First-principles data

formula; symmetry; case; expt.; functional; result
Sr(OH)2; Pnma; -; formation enthalpy -959 kJ/mol (298 K); optB86b-vdW; ΔHf -1.94 eV/atom
alpha-stannous selenide; -; -; band gap 0.9 eV (Pnma, indirect); hybrid DFT (HSE06); theoretical VBM–CBM gap 0.94 eV
rhombohedral scandium orthoaluminate; No. 148; -; -; hybrid DFT (HSE06); theoretical minimum vertical gap between the valence and conduction bands 6.47 eV
tetragonal Tl2MgSe2; No. 115; -; -; DFT (r2SCAN); r2SCAN electronic dielectric constant 8.45
KScO2; R-3m; gap: G0W0; -; the Bethe-Salpeter equation (on r²SCAN's bands, from G0W0's gap); theoretical energy of the lowest optically active exciton (with Eg from G0W0) 5.95 eV
tetragonal Na2InGaO4; No. 82; -; -; hybrid DFT (HSE06); mean atomic volume 14.4 Å³ per atom
monoclinic Sr2(CO3)(SeO3); No. 11; -; -; DFT (r2SCAN); net magnetization 0.00 μB/atom
rhombohedral Cs2K4HgS3; No. 160; gap: HSE06, wavelength: 589, thickness: 500; -; r²SCAN+rVV10; theoretical Kane energy EP of the lowest direct interband transition 0.07 eV
LiRaF3; Pm-3m; carriers: electrons; -; full matrix elements in PBEsol, on HSE06's bands; electron mobility calculated with full electron–phonon matrix elements 22 cm² V⁻¹ s⁻¹
chalcopyrite copper iron diselenide; -; -; -; hybrid DFT (HSE06); theoretical VBM–CBM gap 1.41 eV
KInF4; Cmc21; -; -; hybrid DFT (HSE06); theoretical VBM–CBM gap 6.47 eV
monoclinic Li3ZnSbO5; No. 8; -; -; hybrid DFT (HSE06); theoretical VBM–CBM gap 3.02 eV
Ba2Sr4N3H3; Cm; -; -; DD-r²SCANH with spin-orbit coupling; DD-r²SCANH direct–fundamental gap difference Eg,dir − Eg 0.08 eV
tetragonal Ca3H4Br2; No. 139; -; -; r²SCAN+rVV10, averaged at 300 K; direction-averaged hole mass 1.90 m₀
ScMoSi; P4/nmm; -; -; DFT-PBEsol; theoretical VBM–CBM gap 0.00 eV
cubic ThPa3Co4Sn4; No. 215; -; -; DFT (r2SCAN); net magnetization 0.00 μB/atom
monoclinic K3CuAg2P2; No. 12; temperature: 300; -; Boltzmann equation in PET-MAD, on a structure that the potential relaxed and DFT didn't; "wave-like tunneling fraction of κL at 300 K from the Boltzmann transport equation with a machine learning potential 16 %; proportion of heat-carrying phonon scattering due to 4-phonon interactions at 300 K (Peierls-Boltzmann equation, machine-learning force field) 16 %; thermal-conductivity-weighted median phonon mean free path at 300 K from the BTE with a machine-learning interatomic potential 9.3 nm"
orthorhombic RbCdScTe3; No. 63; -; -; DFT-PBEsol; mean atomic volume 32.7 Å³ per atom
trigonal CeHg3Se2F6; No. 150; -; -; the Bethe-Salpeter equation (on r²SCAN's bands); "S1 exciton binding energy (BSE) 0.309 eV; ΔEST 1.0 meV"
rhombohedral GaAlO3; No. 155; -; -; hybrid DFT (HSE06); net magnetization 0.00 μB/atom
rhombohedral calcium monouranate; -; -; -; r²SCAN+rVV10; mean atomic volume 12.6 Å³ per atom
LiBi(CO3)2; Pmc21; -; -; DFT (r2SCAN); net magnetization 0.00 μB/atom
Zn2P2Se6; P-31m; -; -; r²SCAN+rVV10; "highest hole effective mass in any crystal direction 1.84 m₀; splitting between the top two valence bands at the VBM 0.80 eV; minimum energy separation to the next conduction band for states near the CBM 1.02 eV; smallest energy separation to the next band among states near the valence band maximum 0.55 eV; magnitude of the exchange splitting of the conduction band edge 0.00 eV; magnitude of the exchange splitting of the valence band edge 0.00 eV"
orthorhombic Li6TiSi2O9; No. 36; -; -; DFT (r2SCAN); r2SCAN electronic dielectric constant 2.81